1. Ir2CoAl4 intermetallic in R-3m, neutral interstitial aluminum, periodic cell with 28 atoms: r2SCAN meta-GGA density of states within about 0.4 eV of the Fermi energy 0.418 states/eV per atom
2. CsSn2Br5 in Fmmm, neutral Br interstitial, 32-atom cell, from the pure elements: r2SCAN meta-GGA E_form 0.95 eV
3. Ga2STe2 in Imm2, neutral interstitial sulfur, 35-atom supercell, referenced to the pure elements: HSE06 hybrid DFT (remark: doubtful: it includes the strain energy of another functional's geometry) E_form 1.13 eV
4. D024 TiPt3: vdW-DF3-opt1 density of states within about 0.4 eV of the Fermi energy 0.557 states/eV per atom
5. antifluorite Li2S: HSE06@PBE theoretical maximum gap around the Fermi energy 4.314 eV, theoretical HOMO-LUMO gap 4.314 eV
6. ScNbGe (scandium niobium germanide) in I4/mmm: PET-MAD-S 1.6 (machine-learned potential) lowest optical phonon frequency at Γ (imaginary shown as negative) 113.9 cm⁻¹
7. ordered In0.75Ga0.25As in Cm: r2SCAN meta-GGA unit cell dimension a 7.351 angstrom, length of lattice vector b 4.244 angstrom, c lattice constant 27.88 angstrom
8. 24R-SiC in R3m, silicon-site lithium (site 4 of 8), 12.5% Li-doped: DD-r²SCANH (remark: doubtful: the moment doesn't fit the electron count, so bands are partly filled on this k-mesh) theoretical HOMO-LUMO gap 0.000 eV, total spin magnetic moment of the cell 0.722 μ_B, maximum site-projected spin moment 0.366 μ_B
9. GeSi11 in Fmm2, silicon-site indium (site 6 of 8), 1 of 33 replaced: DFT (PBEsol) (remark: doubtful) total spin magnetic moment of the cell 0.172 μ_B, maximum site-projected spin moment 0.014 μ_B
10. Mg2ScSbO6 in R3, neutral antimony-on-magnesium antisite (site 2 of 2), periodic cell with 40 atoms: r2SCAN meta-GGA average outward breathing displacement of the defect's nearest neighbours 0.092 angstrom, greatest distance moved by any host atom 0.243 angstrom
11. Bi2Sb4Se4Te5 in P1, neutral antimony-site vacancy (site 2 of 4), periodic cell with 30 atoms: r²SCAN+D3(BJ) theoretical maximum gap around the Fermi energy 0.450 eV, theoretical HOMO-LUMO gap 0.000 eV
12. Ca3VN3 (calcium vanadium nitride) in Cmcm, (001)-oriented surface, 7.5 Å thick layer: DFT-LDA EA 2.29 eV
13. Cu2CdTiSe2Te2 in Fmm2: HSEsol theoretical E_gap 1.01 eV
14. BaPt4Al4 intermetallic in I4/m, (101)-oriented surface, 8.2 Å thick layer: optB86b-vdW (remark: doubtful: it includes the strain energy of another functional's geometry) surface energy σ 1.53 J/m^2
15. BaBi2O6 (barium bismuth oxide) in P-31m, (10-11)-oriented surface, 11.1 Å thick layer: DFT (PBEsol) ionization potential 6.81 eV
16. TaMoN (tantalum molybdenum nitride) in P4/nmm, tantalum-site lanthanum, 25% La-doped: r2SCAN meta-GGA unit cell dimension a 3.187 angstrom, c lattice constant 7.875 angstrom, average nearest-neighbor distance at the 5-coordinate dopant site 2.340 angstrom, change in average atomic volume 8.071 %
17. Mo3VS3Te5 in P1, neutral interstitial sulfur, periodic cell with 24 atoms: DFT-LDA (remark: doubtful: the cells may differ in a second way, such as a distortion that only some of them made, so their differences needn't come from the stated change) density of states within about 0.4 eV of the Fermi energy 0.347 states/eV per atom
18. NbMoSe2Te2 in Cm: OFR2 density of states within about 0.2 eV of the Fermi energy 0.673 states/eV per atom
19. In6AlP7 (indium aluminum phosphide) in C2: r2SCAN meta-GGA unit cell dimension a 13.05 angstrom, length of lattice vector b 5.842 angstrom, c lattice constant 9.237 angstrom
20. U2Ir2In in P4/mbm, (100) surface, 11.4 Å film: rVV10 magnetic moment 0.72 μB/atom
21. CdHgZn3Te5 (cadmium mercury zinc telluride) in Cm, (010)-oriented surface, 8.8 Å thick layer: HSE12s EA 3.49 eV
22. Pt6Cu5Sb (platinum copper antimonide), (001)-oriented slab, thickness ≈ 12 Å, indices referred to the ordered cell, Au substituted for the outermost Cu: SOGGA vacuum work function 5.46 eV
23. Nb2VMo5 intermetallic in I4/mmm: HSE06 hybrid DFT formation enthalpy -0.10 eV/atom
24. SrCa6 in R-3: MACE-MPA-0 (machine-learned potential) atomic volume 43.5 Å³/atom
25. In4Ga2PAs5 in Pmm2, neutral arsenic-site vacancy (site 5 of 5), periodic cell with 24 atoms: DFT-LDA (remark: doubtful) total spin magnetic moment of the cell 0.000 μ_B, maximum site-projected spin moment 0.000 μ_B
26. Nowotny–Juza LiMgAs: HSE06 hybrid DFT polycrystalline P-wave velocity 5.870 km/s, transverse acoustic velocity vT in polycrystalline form 3.637 km/s, θD from elastic constants 443.8 K
27. Ni2AgCuIn2 intermetallic in P3m1, (11-20)-oriented surface, 6.5 Å thick layer: TM density of states within about 0.2 eV of the Fermi energy 0.610 states/eV per atom
28. SrHI in P4/nmm, sheet, 1 layer: rev-vdW-DF2 ionization potential 6.52 eV
29. MgZn2Cd3S2Se4 in Cm: DFT-LDA (remark: doubtful: it includes the strain energy of another functional's geometry) formation enthalpy -0.74 eV/atom
30. ZrNiCuAl intermetallic in F-43m, (110)-oriented surface, 8.6 Å thick layer: r2SCAN meta-GGA avg. NN distance rNN 2.530 angstrom, slab thickness between the outermost nuclei 6.857 angstrom, shortest interatomic contact 2.501 angstrom
31. Sc4GaC2Sb in P-6m2: MACE-MPA-0 (machine-learned potential) elastic tensor component C44 48.72 GPa, VRH Poisson's ratio 0.238, polycrystalline P-wave velocity 5.802 km/s, transverse acoustic velocity vT in polycrystalline form 3.404 km/s, θD from elastic constants 430.8 K
32. CaMgLa2 intermetallic in P4mm: DFT (PBEsol) θD from elastic constants 198.1 K